| compound | system | theory | remark | result |
|---|---|---|---|---|
| ferroelectric orthorhombic hafnium oxide | tungsten-for-hafnium substitution, net spin 2 μB at charge 0 and 3 μB at charge -1 | HISS | a lower electronic state was found; such values missed their lab check | emission width at 0 K (hole capture at charge -1) 0.50 eV |
| α-cristobalite SiO2(101) with 4.9 single silanols per nm² | surface O atom (bonded to Si, and to Y of the adsorbate; accepting an H bond from O; 0.3 Å below the adsorbate-free surface's top heavy atom) beside the adsorbed product of the step O-H* + Y(MeCp)3 → O-Y(MeCp)2* + MeCpH, coverage 0.61 per nm² | r²SCAN+rVV10 | the product may have lower forms | bond length O-Si 1.59 Å; bond length O-Y (to the adsorbate) 2.20 Å; hydrogen-bond length from H to its acceptor (accepted from O) 2.18 Å |